{"compound": "wurtzite AlN", "system": "Si–Ga defect pair (Si_Al–Ga_Al), defect charge of -1", "method": "r²SCAN", "remark": "such values missed their lab check, which had only other elements", "initial-state Al 2p binding-energy shift from the perfect crystal (mean over 2 atoms 2.6 Å from the defect's centre) [eV]": -0.34, "initial-state Al 2p binding-energy shift from the perfect crystal (one atom 3.7 Å from the defect's centre) [eV]": -0.67, "initial-state Al 2p binding-energy shift from the perfect crystal (one atom 4.0 Å from the defect's centre) [eV]": -0.06, "initial-state Al 2p binding-energy shift from the perfect crystal (mean over 2 atoms 4.4 Å from the defect's centre) [eV]": -0.21, "initial-state Al 2p binding-energy shift from the perfect crystal (mean over 2 atoms 4.6 Å from the defect's centre) [eV]": -0.73}
{"compound": "low-density a-InGaZnO4 model with ρ = 5.53 g·cm⁻³", "system": "O atom (neighbours Ga at 1.83 Å (which has 4 O), In at 2.09 Å (5 O), In at 2.19 Å (5 O)), undefected host, quenched structure no. 5, broadening width 1 eV, energies corrected to reproduce the experimental peak in ZnO", "method": "r2SCAN with a full core hole", "remark": "not checked against measurements; a learned potential made the glass", "peak cross-section of the O K-edge absorption (1st of 3 peaks) [Mb]": 0.85, "peak cross-section of the O K-edge absorption (2nd of 3 peaks) [Mb]": 1.03, "peak cross-section of the O K-edge absorption (3rd of 3 peaks) [Mb]": 0.36}
{"compound": "third intermediate in the aqueous cleavage of the Si-Si bond of SiF2-Si on an edge of a ten-atom cage cut from silicon and capped with H, as on a (100) face (a cluster model of silicon) by water (helped by NH3)", "system": "3 further explicit waters, etchant at 1 mol/L, associative path; at this point: with the bond broken and a new group on the center", "method": "ωB97M-V/SMD//B3LYP-D4", "intrinsic atomic orbital charge on the central Si [e]": 1.65, "intrinsic atomic orbital charge on the leaving Si [e]": -0.38, "Si-O Wiberg bond order (new bond)": 0.77}
{"compound": "amorphous Ga-Zn oxide (Ga:Zn = 1:5)", "system": "O atom (neighbours Ga at 1.81 Å (which has 4 O), Zn at 1.87 Å (4 O), Zn at 1.91 Å (4 O); 3.98 Å from the defect) at an O vacancy holding one H (charge +1; as H on metal; the missing O was bonded to 4 Zn; nearest metals Zn at 1.6 Å, Zn at 2.0 Å, Zn at 2.1 Å, Zn at 2.9 Å and Zn at 3.5 Å)", "method": "HSE06 ΔSCF on r2SCAN geometries", "remark": "not checked against measurements; a learned potential made the glass; without the cell's charged background, about 0.2 eV higher per unit of positive charge", "core-level O 1s binding-energy shift (relative to its element's mean in the defect-free film) [eV]": -0.06}
{"compound": "bare Pd(111)", "system": "reacted HCl (split into Cl (on Pd) and H (on Pd)), coverage 0.95 per nm²", "method": "r2SCAN on r2SCAN+rVV10 geometries", "remark": "other products may be lower", "work function with the adsorbate [eV]": 5.38}
{"compound": "clean (110)-oriented GaAs surface", "system": "reaction Ga(CH3)3(g) → Ga(CH3)2* + CH3* (dissociative adsorption; Ga(CH3)2 goes to the As atom and CH3 to the Ga atom) at two top atoms that face each other across a trough (bare Ga and bare As), 1.35 nm² surface cell", "method": "r2SCAN+rVV10", "remark": "this method missed its lab check on barriers; a lower path may exist; no saddle was found", "activation barrier (from the start of the path) [eV]": 0.00}
{"compound": "amorphous In-Ga oxide (In:Ga = 1:5)", "system": "Ga atom (bonded to 4 O at 1.79 to 1.93 Å), defect-free, quenched sample 4", "method": "HSE06 on r2SCAN geometries", "remark": "such values missed their lab check; a learned potential made the glass; the sign means little, as η is near 1", "quadrupole coupling C_Q of ⁷¹Ga [MHz]": 20.6}
{"compound": "CHOH on Ir(111) with 1.9 hfac nm⁻² preadsorbed", "system": "1.61 nm² cell, hfac: hexafluoroacetylacetonate", "method": "optB88-vdW//rev-vdW-DF2", "remark": "the same calculation in rev-vdW-DF2 missed its lab check on clean surfaces; the clean surface's cell may differ in width", "change in adsorption energy from the clean surface (positive if weaker) [eV]": -0.08}
{"compound": "amorphous indium-gallium oxide (1:1 In:Ga)", "system": "Ga atom (bonded to 4 O; 2.84 Å from the defect) at interstitial H (charge +1; as a hydroxyl; nearest metals Ga at 2.3 Å, Ga at 2.4 Å, Ga at 2.7 Å, Ga at 2.8 Å and In at 2.9 Å)", "method": "HSE06 on r2SCAN geometries", "remark": "such values missed their lab check; a learned potential made the glass", "quadrupole coupling C_Q of ⁷¹Ga [MHz]": 22.1}
{"compound": "CoAl", "space_group": "Pm-3m", "system": "He trapped at a vacancy of Co, He next to 8 Al and 6 Co", "method": "r²SCAN", "remark": "run without spin, though r2SCAN would give the crystal moments; rough, from a coarse k-mesh", "relaxation volume [Å³]": 1.8}
{"compound": "one NH3 molecule on free-standing monolayer 1H-MoS2 with a vacancy of one Mo and all its six S neighbours", "method": "r2SCAN+rVV10", "remark": "the empty opening is metastable; the gas bonds to the opening on its way, and may stay there; the molecule can also react with the sheet", "zero-point correction to the energy relative to the free gas (at the transition state for passing through) [eV]": 0.008}
{"compound": "Hf0.5Zr0.5O2 + 12.5 at.% Ce (cation basis), orthorhombic Pbca, antipolar", "system": "film constrained in plane to the (001) net of the polar phase, biaxially strained by 0%, own lowest-energy orientation, alloy modeled by one Hf14Zr14Ce4O64 SQS", "method": "r2SCAN+rVV10", "effective coordination number of Ce": 6.8, "mean bond length of Ce [Å]": 2.266, "effective coordination number of Hf": 6.9, "mean bond length of Hf [Å]": 2.139, "effective coordination number of Zr": 6.8, "mean bond length of Zr [Å]": 2.152}
{"compound": "Ru substituting for Al at the Σ9 (221)[1-10] symmetric tilt grain boundary in CsCl-type NiAl", "system": "one solute per 0.74 nm² of GB, occupying the Al site that is most compressed", "method": "r²SCAN", "remark": "not checked against measurements", "segregation energy from a substitutional site in bulk NiAl (negative if bound) [eV]": -0.41}
{"compound": "bixbyite In2O3", "space_group": "Ia-3, cubic", "system": "vacancy–N defect pair (V_In–N_O), at the In site with 6 O neighbors (average distance 2.19 Å), spin moment 0 μB in the +2 charge state and 1 μB in the +1 charge state", "method": "DD-r2SCAN", "remark": "it has rearranged away from the named sites; one charge is never the lowest (negative U); from an extrapolated curve; such values missed their lab check", "relaxation energy (charge +1, from the geometry of charge +2) [eV]": 1.65, "Huang Rhys factor (charge +1, from the geometry of charge +2)": 41}
{"compound": "single Pt atom adsorbed on monolayer 1T-HfSe2", "method": "PBEsol", "remark": "the same calculation in r2SCAN+rVV10 missed its lab check on metal adatoms", "adsorption energy from the free atom (negative if bound) [eV]": -5.397}
{"compound": "cubic Ge", "space_group": "Fd-3m, cubic", "system": "H interstitial at the 90° Shockley partial dislocation, Burgers vector 1/6⟨112⟩, line along ⟨110⟩, glide plane (111), core structure: glide set, with the single-period reconstruction, one defect per 16.1 Å of line", "method": "r²SCAN", "remark": "not checked against measurements", "transition level above the bulk valence band (+1/-1, in the bulk) [eV]": 0.29}
{"compound": "sinoite (Si2N2O)", "system": "Mn on the Si site (Mn_Si), charge 0, spin 3/2, about C1 symmetry, nucleus: Si with 1 O at 1.62 Å and 3 N at 1.70 to 1.73 Å, 3.02 Å from the atom with the most spin", "method": "r2SCAN on HSE06 geometries", "remark": "the isotropic part lacks core polarization", "isotropic ²⁹Si hyperfine coupling a [MHz]": -7.47, "axial ²⁹Si hyperfine coupling b (A∥ = a + 2b) [MHz]": -0.76}
{"compound": "gaseous SnMeBr2", "system": "name: dibromo(methyl)tin", "method": "G0W0@ωB97X-D3(BJ)//ωB97X-D3(BJ)", "remark": "not checked against measurements", "binding energy of occupied level 13 (counted from the highest, with levels of like energy grouped) [eV]": 16.0, "binding energy of occupied level 14 (counted from the highest, with levels of like energy grouped) [eV]": 22.9, "binding energy of occupied level 15 (counted from the highest, with levels of like energy grouped) [eV]": 23.8}
{"compound": "Al(C2H5)2* + CuI* → Al(C2H5)2I* + Cu* over Al/Cu-terminated η2-CuAl(001), axes labelled so that b < c < a", "method": "rev-vdW-DF2", "remark": "this method missed its lab check", "activation barrier from the separately adsorbed reactants [eV]": 0.76}
{"compound": "amorphous mixed oxide of indium, gallium and zinc in the atomic proportions 3:1:1", "system": "O atom (bonded to 2 In and 1 Ga at 1.96 to 2.07 Å), sample 5, generated by quenching, no defect introduced", "method": "r²SCAN", "remark": "such values missed their lab check; a learned potential made the glass", "quadrupole coupling C_Q of ¹⁷O [MHz]": 4.94, "field-gradient asymmetry η": 0.50}
{"compound": "N vacancy near the interface of pseudomorphic Al0.25Ga0.75N on GaN(0001)", "system": "1.6 Å into the Al0.25Ga0.75N from interface 2, the N face, (000-1), of GaN against Al0.25Ga0.75N", "method": "HSE06", "remark": "one site in one model; this method missed its lab check", "transition level above valence band of GaN (+3/+1) [eV]": 0.44, "transition level above valence band of GaN (+1/0) [eV]": 3.12}
{"compound": "the reaction CH2CNHCH* → CH2CNHC* + H* on Ni(111)", "method": "harmonic transition-state theory on r2SCAN+rVV10//rev-vdW-DF2", "remark": "the same calculation in rev-vdW-DF2 missed its lab check on barriers", "log10 of the forward rate constant in s⁻¹ (200 °C)": 5.6, "log10 of the forward rate constant in s⁻¹ (300 °C)": 7.0, "log10 of the forward rate constant in s⁻¹ (400 °C)": 7.9, "log10 of the backward rate constant in s⁻¹ (300 °C, per site at unit coverages)": 7.6}
{"compound": "RuSi", "space_group": "Pm-3m", "system": "dissolved In, rich limits set by the pure elements or spontaneous vacancies, ignoring other compounds", "method": "r²SCAN", "remark": "this method missed its lab check; may not be converged with the cell's size; this route is in doubt", "equilibrium activation energy of diffusion by Ru vacancies, from its most stable site (Ru-rich) [eV]": 6.92, "equilibrium activation energy of diffusion by Ru vacancies, from its most stable site (Si-rich) [eV]": 6.11}
{"compound": "amorphous In3GaZn2O8 with an amorphous HfO2 overlayer", "system": "added N atom (bonded to 1 H at 1.02 Å, 1 Zn at 1.96 Å and 2 Hf at 2.12 to 2.19 Å; at the interface) at an O vacancy with added NH (charge 0; 0.1 Å into the amorphous In3GaZn2O8 from the interface) in a stack", "method": "HSE06 ΔSCF", "remark": "atoms' shifts narrowly missed their lab check; one small model of the interface; a lower structure may be missing", "core-level N 1s binding energy (on a scale that puts the mean O 1s line of the amorphous HfO2 at 531 eV, calibrated to one measured line of each element) [eV]": 397.40}